crystal & system & functional & remark & anharmonic frequency (Morse estimate) [cm^-1] \\
\hline
amorphous SiO2 with 4.1 OH per nm² & band of the O-H stretch of hydrogen-bonded OH bonded to Si (one mode per cell) at the reacting site before the step O-H* + (O)2MoCl3* → (O)3MoCl2* + HCl (earlier: MoCl5 binds at O-H and loses Cl as HCl, then the grafted group loses Cl as HCl to another O-H), 1.5 nm² cell & r²SCAN+rVV10 & such values missed their lab check in r2SCAN+rVV10; one small patch, and a learned potential made the glass; noisy force constants; rough for a hydrogen-bonded group & 3413 \\